Calculated properties

| crystal | space group | system | functional | remark | result |
|---|---|---|---|---|---|
| wurtzite aluminum nitride | - | aluminum-on-nitrogen antisite, charge +1, spin 3/2, about C3v symmetry, nucleus: Al with 3 N at 1.85 to 1.86 Å and 1 Al at 2.37 Å, 2.37 Å from the atom with the most spin, mean of 3 alike | DD-PBE0 on HSE06 geometries | the isotropic part lacks core polarization | isotropic component of the aluminum-27 hyperfine interaction 69.9 MHz; ²⁷Al anisotropic hyperfine constant b (A∥ = a + 2b) 9.55 MHz |
| cyclo[C(CH(CH3)2)CHCHC(CH2)CHCH](ads) + O(ads) → cyclo[C(C(CH3)2)CHCHC(CH2)CHCH](ads) + OH(ads) on Ru(0001) | - | - | rev-vdW-DF2 | - | r(C···H) of the scissile bond in the transition structure 1.55 Å; H–O distance in the transition state, forming bond 1.08 Å; absolute value of the transition-state imaginary frequency, frozen slab 587 1/cm; net Bader charge on the adsorbate in the activated complex -1.05 e; zero-point energy correction to the forward activation energy -0.13 eV |
| coherent epitaxial film of Al0.25Ga0.75N on the (0001) surface of GaN | - | Al atom (bonded to 4 N at 1.90 Å; 1.0 Å into the Al0.25Ga0.75N from the interface at the N face (000-1) of GaN) in a stack | PBEsol ΔSCF on HSE06 geometries | atoms' shifts narrowly missed their lab check; one small model of the interface; the alloy is an ordered stand-in; the frozen core made Al's shifts 12% off in test molecules | Al 2p binding energy shift relative to the average inside the Al0.25Ga0.75N layer -0.02 eV; initial-state Al 2p binding-energy shift with respect to the average line position in the Al0.25Ga0.75N interior -0.02 eV; total minus initial-state Al 2p core-level shift (both relative to the mean line inside the Al0.25Ga0.75N) 0.00 eV |
| indium zinc oxide (amorphous, 1 In per 5 Zn) | - | O atom (bonded to 1 In and 3 Zn; 2.80 Å from the defect) at an O vacancy holding one H (charge +1; as H on metal; the missing O was bonded to 4 Zn; nearest metals Zn at 1.8 Å, Zn at 1.8 Å, Zn at 2.4 Å, Zn at 2.9 Å and Zn at 3.1 Å) | r²SCAN | not checked against measurements; a learned potential made the glass; without the cell's charged background, about 0.2 eV higher per unit of positive charge; with the core hole its sign may differ | initial-state O 1s core-level binding energy shift relative to the O average in the defect-free film 0.17 eV; O 1s binding energy shift without final-state effects, relative to the same atom in the absence of the defect -0.02 eV |
| amorphous In-Zn oxide (In:Zn = 1:3) | - | Zn atom (bonded to 4 O at 1.89 to 2.14 Å), defect-free, quenched sample 1 | r²SCAN with semicore states | such values missed their lab check; a learned potential made the glass | electric quadrupole interaction constant C_Q(⁶⁷Zn) -24.3 MHz |
| intermediate of the gas-phase reaction Ru(cyclo[CHCHCHCHN])(EtCp) + Si(NH2)4 → Ru(EtCp)(NH2) + Si(NH2)3(cyclo[NCHCHCHCH]) | - | singlet, whose only reacting bonds are the old Si-N and the new Ru-N; second reactant: a molecular model of an amino group; surface modeled: silicon nitride | ωB97M-V//ωB97X-D3(BJ) | not checked against measurements | enthalpy change from the free reactants at 298 K 73.2 kJ/mol |
| the reaction 5/2 AlH3(N(CH3)3)(g) + 1/3 [MoF5]3(g) → Mo(s) + 5/2 AlHF2(g) + 5/2 N(CH3)3(g) + 5/2 H2(g) | - | - | rev-vdW-DF2 | this method missed its lab check, putting depositions too far uphill | electronic contribution to the reaction energy -4.10 eV; Gibbs free energy change at 200 °C for gaseous reactants and products each at 1 bar -7.47 eV; Gibbs free energy change at 300 °C for gaseous reactants and products each at 1 bar -8.11 eV; Gibbs free energy change at 400 °C for gaseous reactants and products each at 1 bar -8.75 eV |
| sapphire (aluminum oxide) | - | carbon substituting for oxygen, charge -1, spin 1/2, about C2 symmetry, nucleus: O with 4 Al at 1.86 to 1.94 Å, 2.9 Å from the atom with the most spin, mean of 2 alike | r²SCAN on HSE06 geometries | - | ¹⁷O nuclear quadrupole coupling e²Qq/h 2.12 MHz; spin density integrated over the atom's Voronoi cell 0.017 electrons |
| rhombohedral ZnInGaO4 (indium gallium zinc oxide) | R3m | platinum substituting for gallium | HSE06 | - | lowest stable charge state -1 e |
| aqueous Ga-N scission with HBr as the etching species (GaCl2(H2O)-NH2 cluster for GaN) | - | 3 further explicit waters, etchant at 1 mol/L, its parts already together, a path on which the metal first binds the new group | r²SCAN-D4/SMD//B3LYP-D4 | this method missed its lab check; includes the metal's uptake of water; the metal may hold too few waters | Gibbs free energy of the reactant complex relative to the separated reactants at 25 °C -4.3 kJ/mol; G(TS1) − G(separated reactants) for Ga–Br formation at 25 °C 24.8 kJ/mol; ΔG(separated reactants → intermediate) at 25 °C, with the bond still intact and a new ligand other than water on the metal -1.6 kJ/mol; G_rel of transition state 2 (H transfer and Ga–N bond rupture, 25 °C, zero at the isolated reactants) 43.7 kJ/mol; Gibbs free energy of the product complex relative to the separated reactants at 25 °C -22.0 kJ/mol |
| gas-phase reaction Al(acac)(CH3)2 → Al(acac)(CH3) + CH3 | - | acac: acetylacetonate | a collision-limit estimate on ωB97M-V//PBE0-D3(BJ) with Lindemann falloff | not checked against measurements | common logarithm of an upper bound to k in s⁻¹ at 300 °C, N2 bath gas at 100 Pa -12.0 |
| β-silicon nitride | - | magnesium substituting for silicon adjacent to carbon substituting for silicon, charge -1, C1 symmetry, local vibrational mode: the highest of 3 found about its light atoms, mainly a stretch of N-C | r²SCAN | further local modes may be missing | kinetic energy distribution (KED) fraction for the C atom in the defect 0.59; fractional contribution to the kinetic energy of the mode from one nitrogen atom located 1.32 Å from the defect carbon 0.36; angle of the mode eigenvector to the crystallographic c axis at the defect's carbon atom 36 deg |